{"compound": "rhombohedral Mn2Fe3Nb(PO4)6", "space_group": "R3", "method": "r2SCAN+U", "electron DOS mass m_de [m0]": 9.0, "conduction-band effective DOS at 300 K [cm⁻³]": 6.8e+20, "E(next same-spin CB) − E(lowest CB) [eV]": 0.00, "exchange splitting between the conduction band minima of the two spin channels [eV]": 0.18, "hole eff. mass [m0]": 4.7, "effective hole mass for density of states calculations [m0]": 6.8}
{"compound": "V3Cr2Au", "space_group": "P4/mmm", "method": "r2SCAN", "perceptual lightness L*": 79, "a* value": 0.00, "CIELAB b* (+ yellow, − blue)": -3, "C*": 3}
{"compound": "monoclinic Tl3Pm2TbTe6", "space_group": "C2/m", "method": "r2SCAN+rVV10 shifted to the HSE06 gap", "RI at 589 nm (along b)": 3.54, "real part of the refractive index for E ∥ a at 589 nm": 3.54, "refractive index along c* at a wavelength of 589 nm": 3.57}
{"compound": "trigonal ordered Ta1.5Nb0.5CAs", "space_group": "P3m1", "method": "r2SCAN", "average Bader volume of Ta [Å3]": 12.5, "average Bader volume of Nb [Å3]": 12.6, "average Bader volume of C [Å3]": 11.8, "average Bader volume of As [Å3]": 20.2}
{"compound": "rhombohedral TmH2Br", "space_group": "R-3m", "method": "r2SCAN+rVV10", "remark": "4f levels left out", "E_above_hull [meV atom⁻¹]": 0.0, "mass density [g/cm^3]": 7.05}
{"compound": "orthorhombic YMg2Pt", "space_group": "Cmcm", "method": "r2SCAN", "perceptual lightness L*": 82, "a* value": -1, "CIELAB b* (+ yellow, − blue)": 5, "C*": 5}
{"compound": "trigonal Ir2PdZn6", "space_group": "P-31m", "method": "r2SCAN", "density of electronic states at ε_F [per eV per atom]": 0.26}
{"compound": "tetragonal BaMnSb2", "space_group": "I4/mmm", "method": "r2SCAN+rVV10", "electron occupation of the 5p subshell per barium atom": 6.0, "Ba 5p-band center vs. E_F (occupied states) [eV]": -13.65, "electron occupation of the 3d subshell per manganese atom": 5.5, "Mn 3d-band center vs. E_F (occupied states) [eV]": -3.64, "electron occupation of the 5s subshell per antimony atom": 1.8, "Sb 5s-band center vs. E_F (occupied states) [eV]": -9.12}